- 3C-SiC [F-43m, No. 216], vanadium-on-Si substitution, charge +1, no free-carrier scattering, 1e20 defects/cm³: HSE06 (partly with r²SCAN force constants) + T-matrix and Boltzmann transport (remark: the same calculation in r2SCAN missed its lab check on dopants that give free carriers; the defect's scattering is probably a little low; may not be converged in the phonon mesh; from a small supercell, whose images affect the defect strongly) lattice thermal conductivity at 200 K 460 W/(m K), lattice thermal conductivity at 400 K 227 W/(m K), lattice thermal conductivity at 600 K 156 W/(m K)